Cs₂CeP₂O₈ (space group P3̄m1) by r2SCAN => n(Cs 5p) per atom summed over filled states 6.0, occupied Cs 5p band center relative to the valence band maximum -6.21 eV, n(Ce 5d) per atom summed over filled states 1.4, occupied Ce 5d band center relative to the valence band maximum -3.65 eV, n(Ce 4f) per atom summed over filled states 0.9, occupied Ce 4f band center relative to the valence band maximum -1.70 eV
Al₅PdNiLa (space group Imm2) by r2SCAN => n(La 5d) per atom summed over filled states 2.2, normalized first moment of the occupied La 5d projected density of states about E_F -2.38 eV, n(La 4f) per atom summed over filled states 0.2, normalized first moment of the occupied La 4f projected density of states about E_F -1.58 eV, n(Ni 3d) per atom summed over filled states 8.9, normalized first moment of the occupied Ni 3d projected density of states about E_F -2.41 eV